Calculated properties

Compound, Space group, Method, Remark, Result
CoNi₃Si₂, Pmn2₁, DFT (r2SCAN), the magnetic order is undecided, largest site-resolved magnetic moment 0.42 μB; saturation magnetization 0.00 T; absolute value of the spin polarization at EF 0.00 %; energy advantage of parallel spin alignment over the best alternative arrangement -2 meV per magnetic atom
La₂NiInO₆, P2₁/c, r2SCAN+U, the magnetic order is undecided, largest site-resolved magnetic moment 1.11 μB; saturation magnetization 0.09 T; energy advantage of parallel spin alignment over the best alternative arrangement 0.0 meV per magnetic atom
Bi2FeO5, P21, r2SCAN+U+rVV10, -, largest site-resolved magnetic moment 3.92 μB; energy advantage of parallel spin alignment over the best alternative arrangement -123 meV per magnetic atom
MgCr₂C, P6₃/mmc, DFT (r2SCAN), -, largest site-resolved magnetic moment 1.97 μB; saturation magnetization 0.00 T; absolute value of the spin polarization at EF 0.00 %; energy advantage of parallel spin alignment over the best alternative arrangement -89 meV per magnetic atom
LiMgCr6GaC3, P3m1, DFT (r2SCAN), -, largest site-resolved magnetic moment 1.95 μB; saturation magnetization 0.01 T; absolute value of the spin polarization at EF 3 %
Mg₄NiMn₃O₈, C2/m, r2SCAN+U, -, largest site-resolved magnetic moment 4.24 μB; saturation magnetization 0.51 T; energy advantage of parallel spin alignment over the best alternative arrangement -69 meV per magnetic atom
Mn3PtS6, C2/m, DFT (r2SCAN), -, largest site-resolved magnetic moment 4.16 μB; saturation magnetization 0.00 T; absolute value of the spin polarization at EF 0.00 %; energy advantage of parallel spin alignment over the best alternative arrangement -14 meV per magnetic atom
MgZrFe₄, F4̄3m, DFT (r2SCAN), -, largest site-resolved magnetic moment 2.50 μB; saturation magnetization 1.07 T; absolute value of the spin polarization at EF 70 %; energy advantage of parallel spin alignment over the best alternative arrangement 65.5 meV per magnetic atom
Hf₂NbO₆, P2₁/c, DFT (r2SCAN), -, largest site-resolved magnetic moment 0.32 μB; saturation magnetization 0.00 T; energy advantage of parallel spin alignment over the best alternative arrangement -36 meV per magnetic atom
Ni₃TiTe₅, P2₁/m, r2SCAN+rVV10, the magnetic order is undecided, largest site-resolved magnetic moment 0.23 μB; saturation magnetization 0.02 T; absolute value of the spin polarization at EF 14 %; energy advantage of parallel spin alignment over the best alternative arrangement 0.0 meV per magnetic atom
CoScVS₄, C2/m, r2SCAN+rVV10, -, largest site-resolved magnetic moment 2.13 μB; saturation magnetization 0.00 T; energy advantage of parallel spin alignment over the best alternative arrangement -44 meV per magnetic atom
Fr₄MnCl₆, I4/mmm, r2SCAN+U+rVV10, -, largest site-resolved magnetic moment 4.48 μB; saturation magnetization 0.00 T; energy advantage of parallel spin alignment over the best alternative arrangement -27 meV per magnetic atom